r²SCAN+rVV10 predicts that antipolar o-ZrO2 (Pbca) with 6.25% Pr cation substitution compensated by 1.56% vacancies on the O sublattice (fully relaxed Zr30Pr2O63 supercell, one special quasi-random structure) (remark: not checked against measurements) has a shortest lattice parameter of the pseudocubic cell of 5.058 Å, an intermediate pseudo-cubic cell parameter of 5.123 Å and a longest cell edge in the pseudocubic setting of 5.285 Å.
DFT (LDA) predicts that polar orthorhombic HfO2 (space group Pca2_1) with 6.25% of the cations replaced by La and 6.25% by Nb (polar-phase (001) in-plane lattice, ε∥ = 0%, this phase in its lowest-energy epitaxial orientation, single quasirandom Hf28La2Nb2O64 supercell) (remark: not checked against measurements) has a shortest lattice parameter of the pseudocubic cell of 5.017 Å, an intermediate pseudo-cubic cell parameter of 5.034 Å and a longest cell edge in the pseudocubic setting of 5.203 Å.
DFT-r2SCAN predicts that polar orthorhombic (Pca21) Hf0.5Zr0.5O2 (clamped to the polar phase's (101) plane at +2% biaxial strain, in its own lowest orientation, one quasi-random Hf16Zr16O64 cell) (remark: not checked against measurements) has a shortest lattice parameter of the pseudocubic cell of 5.084 Å, an intermediate pseudo-cubic cell parameter of 5.152 Å and a longest cell edge in the pseudocubic setting of 5.278 Å.
DFT-r2SCAN predicts that monoclinic (P21/c) Hf0.5Zr0.5O2 with Sc on 9.38% of the cation sites and V on 9.38% of the cation sites (stress-free, one quasi-random Hf13Zr13Sc3V3O64 cell) (remark: not checked against measurements) has a shortest lattice parameter of the pseudocubic cell of 5.104 Å, an intermediate pseudo-cubic cell parameter of 5.137 Å and a longest cell edge in the pseudocubic setting of 5.345 Å.
r²SCAN+rVV10 predicts that antipolar o-HfO2 (Pbca) with 6.25% K cation substitution compensated by 4.69% vacancies on the O sublattice (fully relaxed Hf30K2O61 supercell, one special quasi-random structure) (remark: not checked against measurements) has a shortest lattice parameter of the pseudocubic cell of 4.982 Å, an intermediate pseudo-cubic cell parameter of 5.112 Å and a longest cell edge in the pseudocubic setting of 5.237 Å.
DFT-PBEsol predicts that the non-polar Pbcn phase of HfO2 with 6.25% of the cations replaced by Er and 1.56% of the O sites vacant for charge compensation (polar-phase (001) in-plane lattice, ε∥ = -2%, this phase in its lowest-energy epitaxial orientation, single quasirandom Hf30Er2O63 supercell) (remark: not checked against measurements) has a shortest lattice parameter of the pseudocubic cell of 4.931 Å, an intermediate pseudo-cubic cell parameter of 5.135 Å and a longest cell edge in the pseudocubic setting of 5.700 Å.
DFT (LDA) gives antipolar orthorhombic (Pbca) HfO2 with Si on 3.12% of the cation sites and Sn on 3.12% of the cation sites (stress-free, one quasi-random Hf30SiSnO64 cell) (remark: not checked against measurements) a shortest lattice parameter of the pseudocubic cell of 4.940 Å, an intermediate pseudo-cubic cell parameter of 4.999 Å and a longest cell edge in the pseudocubic setting of 5.159 Å.
DFT-HSE06 predicts that P21/c ZrO2 with 6.25% of the cations replaced by Ba and 12.5% by Ta (fully relaxed Zr26Ta4Ba2O64 supercell, one special quasi-random structure) (remark: not checked against measurements; the monoclinic phase is strongly distorted) has a shortest lattice parameter of the pseudocubic cell of 5.167 Å, an intermediate pseudo-cubic cell parameter of 5.217 Å and a longest cell edge in the pseudocubic setting of 5.436 Å.
DFT-PBEsol gives antipolar o-HfO2 (Pbca) with 6.25% Gd cation substitution compensated by 1.56% vacancies on the O sublattice (polar-phase (111) in-plane lattice, ε∥ = +3%, this phase in its lowest-energy epitaxial orientation, single quasirandom Hf30Gd2O63 supercell) (remark: not checked against measurements) a shortest lattice parameter of the pseudocubic cell of 5.117 Å, an intermediate pseudo-cubic cell parameter of 5.128 Å and a longest cell edge in the pseudocubic setting of 5.283 Å.
r²SCAN+rVV10 gives aluminum and molybdenum co-doped tetragonal-phase HfO2 (P42/nmc), at 6.25% and 3.12% of cation sites, respectively (fully relaxed Hf29Al2MoO64 supercell, one special quasi-random structure) (remark: not checked against measurements; the tetragonal cell is distorted, and is tetragonal only on average) a shortest lattice parameter of the pseudocubic cell of 5.034 Å, an intermediate pseudo-cubic cell parameter of 5.051 Å and a longest cell edge in the pseudocubic setting of 5.225 Å.
DFT-PBEsol predicts that co-substituted orthorhombic Hf0.5Zr0.5O2 (space group Pbcn, No. 60) with 6.25% Al occupancy of the cation sites and 3.12% F occupancy of the anion sites (fully relaxed Hf15Zr15Al2O62F2 supercell, one special quasi-random structure) (remark: not checked against measurements) has a shortest lattice parameter of the pseudocubic cell of 4.923 Å, an intermediate pseudo-cubic cell parameter of 5.167 Å and a longest cell edge in the pseudocubic setting of 5.654 Å.
DFT (LDA) gives polar orthorhombic (Pca21) HfO2 with Y on 6.25% of the cation sites and compensating vacancies on 1.56% of the O sites (clamped to the polar phase's (001) plane at -1% biaxial strain, in its own lowest orientation, one quasi-random Hf30Y2O63 cell) (remark: not checked against measurements) a shortest lattice parameter of the pseudocubic cell of 4.943 Å, an intermediate pseudo-cubic cell parameter of 5.062 Å and a longest cell edge in the pseudocubic setting of 5.142 Å.